DFT results

formula, symmetry, method, remark, electron effective mass m* [m₀]
zinc cadmium mercury telluride ZnCd2Hg3Te6, "P3m1, trigonal", TASK, -, 0.06
GaNbO4, I-4m2, DFT (r2SCAN), doubtful, 0.57
Zn2LuSbSO5, "P1, triclinic", DFT (PBEsol), -, 0.24
barium calcium tin sulfide Ba3Ca2SnS6, "C2, monoclinic", hybrid DFT (HSE06), -, 0.48
Zn7MgSSe7, "P3m1, trigonal", DFT (r2SCAN), -, 0.15
magnesium thorium nitride MgThN2, "Pmmn, orthorhombic", TASK, -, 0.44
B2NP, "P3m1, trigonal", optB88-vdW, -, 0.43
MgSi2O5, "Cmcm, orthorhombic", DFT (r2SCAN), -, 0.45
gold iridium sulfide AuIrS2, "R-3m, rhombohedral", DFT (PBEsol), -, 0.37
PdRb2F3Br, "Amm2, orthorhombic", DFT (r2SCAN), doubtful, 1.56
bismuth lead tin oxide Bi2PbSnO6, "R-3, rhombohedral", DFT (PBEsol), -, 0.69
Ra2NaO6I, "Fm-3m, cubic", r²SCAN+D3(BJ), -, 0.46
NaLi3Be2TeS3, Cm, r²SCAN+rVV10, -, 0.76
Mg2Zn4Se5Te, P3, DFT (PBEsol), -, 0.12
LuBaO2Cl, "P4mm, tetragonal", DFT (r2SCAN), -, 0.43
Pt2ZrS2Se4, "C2/m, monoclinic", rVV10, -, 0.73
Lu2Si2O7, "Fd-3m, cubic", optB88-vdW, -, 1.20
PbTl2I3Cl, "Cm, monoclinic", AM05, -, 0.47
barium calcium cadmium sulfide BaCaCdS3, "Cmcm, orthorhombic", DFT (PBEsol), -, 0.56
SnSi3CGe3, "Pmm2, orthorhombic", DFT (r2SCAN), doubtful, 0.23
gallium aluminum phosphide GaAl4P5, "Imm2, orthorhombic", N12, doubtful, 0.34
bismuth molybdenum nitride BiMoN3, "Cmcm, orthorhombic", mBEEF, -, 0.38
Li-Sc-Au-Al compound LiScAuAl, "F-43m, cubic", DFT (r2SCAN), -, 0.77
Ga2AlAsO7, "Cm, monoclinic", r²SCAN+D3(BJ), -, 0.35